formula	space group	system	method	remark	result
Ge2P2S6	Pc	fluorine-on-sulfur substitution, at (0.48, 0.45, 0.28), Wyckoff 2a	r²SCAN+rVV10 with HSE06 band edges	further charges may be stable	(1-/1+) defect level above the top of the valence band 1.29 eV; (1-/1+) defect level below the bottom of the conduction band 1.60 eV
Al3N4Y	Cm	carbon-on-nitrogen substitution, at (0.57, 0, 0.27), Wyckoff 2a	r²SCAN with HSE06 band edges	-	(2+/3+) defect level above the top of the valence band 1.20 eV; (2+/3+) defect level below the bottom of the conduction band 2.51 eV; acceptor ionization energy (1-/0) 2.26 eV; (1-/0) defect level below the bottom of the conduction band 1.45 eV